a-SiO2 surface at a coverage of 4.1 F nm⁻², etch step (*O)3SiF + CF4(g) → (*O)2SiF2 + *OCF3 (CF4 breaking the Si-O back bond), Si center, neighbors before reaction F (1.56 Å), O (1.61 Å), O (1.62 Å) and O (1.64 Å), scission of the 1.64 Å bond, 1.45 nm² cell by r2SCAN+rVV10 (remark: one patch of a glass that a learned potential made; one site of one small amorphous model; the surface is metastable, as it has a lower form) => Si-F distance at the transition state (a bond that the reaction forms) 1.69 Å, O-C distance at the transition state (a bond that the reaction forms) 2.38 Å, F-C distance at the transition state (a bond that the reaction breaks) 2.34 Å, Si-O distance at the transition state (a bond that the reaction breaks) 1.77 Å